DFT results

crystal & space group & case & method & remark & result \\
\hline
4H-SiC & - & P interstitial defect (P$_{i}$) & HSE06 hybrid DFT & a lower state may be missing; the host's gap may be too narrow; this method missed its lab check & trap level E$_{t}$ − E$_{v}$ (3+/+) 1.02 eV; trap depth E$_{c}$ − E$_{t}$ (3+/+) 2.12 eV; trap level E$_{t}$ − E$_{v}$ (+/-) 2.21 eV; trap depth E$_{c}$ − E$_{t}$ (+/-) 0.93 eV \\
amorphous Ga$_{2}$O$_{3}$ & - & Ga atom (neighbours O at 1.86, 1.88 and 1.90 Å; H at 1.56 Å; nearest metal Ga at 2.90 Å; 1.56 Å from the defect) at an O vacancy holding two H (charge 0; as two H on metals; the missing O was bonded to 3 Ga; nearest metals Ga at 1.7 Å, Ga at 1.9 Å, Ga at 2.1 Å, Ga at 2.9 Å and Ga at 3.2 Å) & r2SCAN meta-GGA & not checked against measurements; a learned potential made the glass; with the core hole its sign may differ & initial-state gallium 1s core-electron binding energy minus its mean value in the film without defects 0.64 eV; change in the atom's initial-state Ga 1s binding energy on introducing the defect -0.02 eV \\
gas-phase dissociation NMe2Pr → CH2NMe2 + C2H5 & - & parent molecule: N,N-dimethylpropylamine & ωB97M-V//ωB97X-D3(BJ) & not checked against measurements & bond strength (BDE, 0 K) 3.34 eV \\
W_4 on β-Mo$_{2}$N-structured tetragonal W$_{2}$N(001), bare surface & - & lowest in energy among the flat-lying isomers & DFT (PBEsol) & the surface is metastable, as it has a lower form & shortest W-W distance in the cluster 2.54 Å; nearest-neighbour distance to surface N 1.96 Å; Σq_Bader over the cluster atoms -0.01 e; net Hirshfeld spin moment of the cluster 0.0 Bohr magnetons; cluster–support adhesion energy, E$_{adh}$ (gas-phase cluster fixed in the adsorbed geometry as reference, positive for binding) 19.96 eV \\
methylated amorphous SiO$_{2}$ with 2.8 Si-CH$_{3}$/nm² and 1.4 OH/nm² (model of SiOCH) & - & reaction O-H* + MoO2Cl2 → O-MoO2Cl* + HCl at a full inhibitor layer of acetic acid (bound by AcOH + OH* → C2H3O2* + H2O; 0.7 per nm²), in-plane cell area 1.45 nm² & rev-vdW-DF2//r2SCAN+rVV10 & not checked against measurements; one patch of a glass that a learned potential made; the slab may have a lower form & transition-state energy referenced to the reactants at infinite separation 0.73 eV; surface reaction barrier starting from the adsorbed state 1.16 eV; reaction energy to the adsorbed products, relative to the separated reactants 0.16 eV; energy of the separated products relative to the separated reactants 0.42 eV \\
fluorinated ($\bar{1}$11)-oriented slab of monoclinic HfO$_{2}$ with 18.3 × 10¹⁴ fluorine atoms per cm² & - & ligand transfer F* + Hhfac → hfac* + HF, which hands hfac to a top Hf atom (originally bonded to 5 F and 3 O), 1.31 nm² slab cell & r2SCAN+rVV10 & not checked against measurements; the starting site has a lower form; the surface is metastable, as it has a lower form & reactant adsorption energy before reaction (negative means binding) -0.92 eV; net reaction energy including product desorption, relative to the separated reactants -0.20 eV; ΔE$_{rxn}$ (separated reactants → adsorbed products, before desorption) -0.21 eV \\
reaction IrCp(CO)2* → IrCp(CO)* + CO* on Ir(111) & - & - & optB88-vdW//rev-vdW-DF2 & the same calculation in rev-vdW-DF2 missed its lab check & intrinsic activation energy of the surface step, from the adsorbed reactant 0.27 eV; apparent activation barrier, referenced to the gas-phase reactant -3.18 eV \\
reaction Pb(OH)$_{4}$(g) + e⁻ → Pb(OH)$_{3}$⁺(g) + OH(g) + 2e⁻ & - & - & PBE0-D3(BJ)//ωB97X-D3(BJ) & not checked against measurements & thermodynamic threshold (T = 0 K) 11.05 eV \\
P_Cu substitutional defect at the (101) symmetric [010]-tilt grain boundary in θ-CuAl$_{2}$ & - & solute on the Cu site 1.3 Å away from the interface plane, boundary area of 0.92 nm² per solute atom & r2SCAN meta-GGA & not checked against measurements; a lower structure of the clean boundary exists; the solute relaxes over 1 Å off that site & ΔE$_{seg}$ from a substitutional site in bulk CuAl$_{2}$ (negative = attractive) -0.01 eV \\
aqueous cleavage of the Si-O bond of Si(OSiH3)(OH)2-OSiH3 (a cluster model of SiO2) by water (helped by acetic acid) & - & explicit solvation by 3 further H2O, 1 mol dm⁻³ etchant, by an associative mechanism & PBE0-D3(BJ)/SMD//B3LYP-D4 & this method missed its lab check & ΔG‡(25 °C, largest rise from reactants or any earlier minimum) 76.6 kJ mol⁻¹; log10 of the Eyring rate constant per bond (s⁻¹) at 25 °C and 1 M etchant -0.6 \\
α-Al$_{2}$O$_{3}$ & R$\bar{3}$c & Ga-vacancy pair (Ga$_{Al}$–V$_{O}$), charge state +2 & r2SCAN meta-GGA & such values missed their lab check & initial-state O 1s core-level binding-energy shift relative to the perfect crystal, averaged over 2 atoms 2.0 Å from the defect center (3rd highest value among 3 site types at that distance) 1.23 eV; oxygen 1s initial-state chemical shift in binding energy, referenced to the perfect lattice, for the atom with the 2nd highest value among 3 distinct kinds lying 2.0 Å from the centre of the defect 1.29 eV; initial-state O 1s BE shift vs. pristine bulk (one atom at 2.0 Å from the defect center, highest-valued of 3 distinct environments there) 1.47 eV; initial-state O 1s core-level binding energy shift relative to the pristine crystal for an atom 2.8 Å from the defect center 1.12 eV; initial-state O 1s core-level binding energy shift relative to the pristine crystal for an atom 2.9 Å from the defect center 1.16 eV; initial-state O 1s core-level binding-energy shift relative to the perfect crystal (single atom 3.2 Å from the defect center, lower value of the 2 inequivalent sites at that distance) 0.92 eV \\
polar orthorhombic (Pca21) ZrO2 with La on 6.25% of the cation sites and Ta on 6.25% of the cation sites & - & (001) film at -2% biaxial strain, one quasi-random Zr28La2Ta2O64 cell, single domain, axis 1 the long one and 3 along the polarization as counted from fluorite & DFT (PBEsol) & not checked against measurements & e33 piezoelectric coefficient -1.14 C/m²; e31 piezoelectric coefficient -0.82 C/m²; e32 piezoelectric coefficient -1.65 C/m²; e15 piezoelectric coefficient -0.02 C/m²; e24 piezoelectric coefficient 1.03 C/m² \\
reaction SiF(OH)$_{2}$(g) + e⁻ → SiF(OH)(g) + OH⁻(g) & - & - & PBE0-D3(BJ)//ωB97X-D3(BJ) & not checked against measurements & thermodynamic threshold (T = 0 K) 1.85 eV \\
EtCpH adsorbed on the Ru(0001) surface & - & EtCpH: 1-ethylcyclopentadiene & rev-vdW-DF2 & this method missed its lab check on binding energies & Gibbs free energy change on adsorption (harmonic) at 200 °C and 10 Pa -1.08 eV; Gibbs free energy change on adsorption (harmonic) at 300 °C and 10 Pa -0.78 eV; Gibbs free energy change on adsorption (harmonic) at 400 °C and 10 Pa -0.49 eV \\
amorphous-like RuO$_{2}$ layer on Ru(0001) with 3.8 surface OH per nm² (modelling Ru's native oxide) & - & reaction SiMe2(NMe2)2 → SiMe2(NMe2)* + NMe2* (SiMe2(NMe2)2 = bis(dimethylamino)dimethylsilane), 1.57 nm² supercell, gas pressure 10 Pa & transition-state theory on optB88-vdW//r2SCAN+rVV10 & r2SCAN+rVV10 missed its lab check on sticking probabilities; includes a change of the surface's moments; includes a rearrangement of the surface; its electronic state is in doubt; one patch of a glass that a learned potential made; with estimated vibrations & log₁₀ of the net reaction rate per surface site (s⁻¹) at 150 °C, side reactions ignored -0.4; log₁₀ of the net reaction rate per surface site (s⁻¹) at 250 °C, side reactions ignored 0.2; log₁₀ of the net reaction rate per surface site (s⁻¹) at 350 °C, side reactions ignored -0.2; log₁₀ of the net reaction rate per surface site (s⁻¹) at 450 °C, side reactions ignored -0.6 \\
one antimony atom on a suspended hexagonal BN single layer with a four-atom nanopore centred on a missing N site, its three neighbours also missing & - & - & HSE06+rVV10 on r2SCAN+rVV10 geometries & not checked against measurements; the top is a crossing of two electronic states; assumes that the spin changes freely; leaving the opening costs more & barrier to cross the sheet from its landing position 0.07 eV \\